formula, space group, system, method, remark, result
tantalum niobium nitride TaNb₂N₅, No. 36, -, PBE0+SOC, -, V/N 12.7 Å³/atom
BeF2, I-42d, -, r2SCAN, -, maximum zone-centre phonon frequency ω_max of the modelled cell 817.1 1/cm
MgHg5SSe5, Cm, -, PBEsol, -, E_f -0.32 eV per atom
Si3C, P63mc, -, r2SCAN, -, V/N 14.7 Å³/atom
intermetallic HfCuSn, No. 216, lattice fixed to that of HfIrSn, PBEsol, -, "density of states within about 0.2 eV of the Fermi energy 0.550 states/eV per atom; Fermi velocity averaged over the Fermi surface 5.307 10⁵ m/s; Drude ħω_p (rms average over x, y and z) 4.522 eV; mean ρ_0 × λ over crystal directions 13.13 10⁻¹⁶ Ω m²"
GaAl3As4, P-43m, -, PBEsol, -, V/N 23.0 Å³/atom
In4GeS3, I4/mmm, +2% uniaxial strain along [100], r²SCAN+rVV10, -, density of states within about 0.2 eV of the Fermi energy 0.246 states/eV per atom
CsRbK₂CuAs₂, No. 160, -, PBEsol, -, E_f -0.28 eV per atom
Cd₃STe₂, No. 44, -3% isotropic strain within the (001) plane, HSE06, -, lattice parameter along the a axis 4.344 Å; b 13.06 Å; cell parameter along the c axis 6.563 Å; density 5.570 g cm⁻³; mean nearest-neighbour distance 2.636 Å; shortest bond length from Te to its first coordination sphere 2.805 Å
MgYCuZn, F-43m, on the lattice of MgScCuZn, HISS, without LO-TO splitting, maximum zone-center phonon frequency (no LO-TO splitting) 271 1/cm
intermetallic ZnRh₂, No. 227, lattice fixed to that of MgRh₂, vdW-DF-cx, -, highest spin magnetic moment among all atomic sites 0.000 Bohr magnetons
Si₂Ge₃C, No. 44, +1% isotropic strain within the (001) plane, MACE-MPA-0 (machine-learned potential), -, V/N 17.8 Å³/atom
intermetallic ScNi₄Au, No. 216, -, r2SCAN, -, E_f -0.38 eV per atom
K₄Be₄AsP₃, No. 44, -, PET-MAD-S 1.6 (machine-learned potential), -, lowest Γ-point phonon frequency excluding acoustic modes (imaginary reported as negative) 83.10 1/cm
intermetallic BaZn₂Al₂, No. 123, -, PBEsol, -, bulk modulus B 56 GPa
SrRuTeO₆, No. 149, pressure: 10 GPa, r2SCAN, -, magnetic moment per atom 0.22 μB per atom